Calculated properties

| formula | space group | case | theory | work function Φ [eV] |
|---|---|---|---|---|
| YAu3 | Cmcm | (010) surface | r²SCAN | 4.5 |